Formula	Space group	Case	Theory	Remark	Result
Ir(acac)3* → Ir(CH3C(O)CC(CH3)O)(acac)2* + H* on NH-modified Ir(211) (NH coverage 5.5 nm⁻²)	-	1.82 nm² cell, acac: acetylacetonate	harmonic transition-state theory on optB88-vdW//rev-vdW-DF2	the same calculation in rev-vdW-DF2 missed its lab check on clean surfaces' barriers; the layer rearranges into a higher form than its reference, and a lower one may exist; the search may have missed a lower arrangement of the layer; any barrier to entering the layer is left out; may be too fast, as any rise to the separated fragments isn't counted	log10 of the reactive sticking coefficient at 300 °C, neglecting site blocking by the layer -3.1
reaction Sc(MeCp)3(g) + SiH3Cl(g) → ScSi(s) + 3 cyclo[C(CH2)CHCHCHCH](g) + 5/2 H2(g) + HCl(g)	-	-	ωB97M-V with measured sublimation enthalpies and rev-vdW-DF2's formation energy of the solid	this method missed its lab check	ΔH(298 K) of reaction 6.11 eV
bulk AlF3	R-3c	etch reaction AlF3(s) + CF3COOH(g) → AlF2(CF3COO)(g) + HF(g)	ωB97M-V//r2SCAN+rVV10	only r2SCAN+rVV10 has a lab check's verdict	overall energy of reaction per atom etched 3.05 eV
wurtzite AlN	-	hafnium-vacancy pair (Hf_Al–Va_Al), charge 0, spin 1, about Cs symmetry, nucleus: Al with 4 N at 1.87 to 1.89 Å, 1.87 Å from the atom with the most spin, mean of 2 alike, the lower in isotropic coupling's size of 2 such	r2SCAN on HSE06 geometries	the isotropic part lacks core polarization	isotropic ²⁷Al HFCC -15.0 MHz; axial part b of the aluminum-27 hyperfine interaction (A∥ = A_iso + 2b) 0.48 MHz
monoclinic HfO2(-111) fluorinated to 18.3 F atoms/nm²	-	C atom (bonded to 2 H, C and S) of intact adsorbed BuSH, adsorbate coverage of 0.76 per nm²	r2SCAN on r2SCAN+rVV10 geometries	the surface is metastable, as it has a lower form; a bond of the surface opens	ground-state q_Bader(C) -0.09 e; net Bader charge of the core-ionized carbon atom, core-hole charge included -1.07 e; ΔN_Bader of the adsorbate (core-hole state minus ground state, overestimates charge transfer) 0.12
MgAl2O4 glass	-	one Ne atom, at one cell's bottleneck, in a ring of 4 Al, 1 Mg and 5 O atoms, centred 1.38 Å from the nearest atom of the undisturbed glass, closest contact Ne to O 2.18 Å	r2SCAN+rVV10	a learned potential made the glass; bonds of the glass change	jump length across the barrier 3.8 angstrom; greatest start-to-end displacement of an atom of the glass matrix in the activated hop 0.8 angstrom; activation energy for that single hop out of the shallower well (coarser computational settings) 0.68 eV; migration energy Em for that individual jump from its deeper side, computed with coarser settings 2.17 eV
In-Ga-Zn oxide (amorphous, 1:2:1 metal atomic ratio)	-	O atom (bonded to 3 Ga and 1 Zn at 1.85 to 2.14 Å), quenched structure 7, no defects	DFT-r2SCAN	such values missed their lab check; a learned potential made the glass	C_Q(¹⁷O) -2.32 MHz; electric field gradient asymmetry parameter 0.59
a single Mo adatom on Al(111) with Si in a quarter of its top layer	-	-	transition-state theory on r2SCAN+rVV10	not checked against measurements; the adatom is metastable, as it's lower once it enters or rearranges the surface; the added element's arrangement is assumed; the prefactor is assumed, and may be tenfold off	per-path rate constant for adatom exchange with a surface atom at 25 °C 1.4e+10 s⁻¹; per-path rate constant for adatom exchange with a surface atom at 100 °C 5.3e+10 s⁻¹; per-path rate constant for adatom exchange with a surface atom at 250 °C 2.4e+11 s⁻¹
tetragonal Ti2CN	I41/amd	beryllium incorporated on the nitrogen sublattice, ordered phase of the alloy	DFT-r2SCAN	not checked against measurements	Be impurity formation energy, referenced to bulk Be and N2 5.34 eV
PH3 adsorbed on the clean TiC(100) surface	-	coverage 0.82 per nm², reacted: split into PH2 (on C and Ti) and H (on C), 1 P-H bond opened	rev-vdW-DF2	the same calculation in r2SCAN+rVV10 missed its lab check; other products may be lower	reactive adsorption energy from the gas (negative if exothermic) -1.35 eV
B on Si's site near the interface of SiO2 on the polar faces of 4H-SiC	-	1.5 Å into the amorphous SiO2 from interface 2, the C face, (000-1), of 4H-SiC against SiO2, at a site bonded to 1 C + 3 O	DFT-HSE06	one site in one model; this method missed its lab check	isotropic C-13 hyperfine coupling of the atom with the most spin at charge state 0 87.7 MHz
hydroxylated α-Al2O3(0001), with 15.3 bridging OH per nm²	-	reaction Cr(CO)6 → Cr(CO)5* + CO (neutral ligand's displacement), 1.37 nm² cell	transition-state theory on r2SCAN+rVV10	not checked against measurements; the saddle may be that of another motion	log₁₀ of the first-order rate constant for reaction from the adsorbed state, in s⁻¹, at 300 °C -0.5; log₁₀ of the first-order rate constant for reaction from the adsorbed state, in s⁻¹, at 400 °C 1.6